First-principles data

Within WC, Pb₂LaNbO₆ (No. 87) is found to have an electron effective mass of 0.33 electron masses.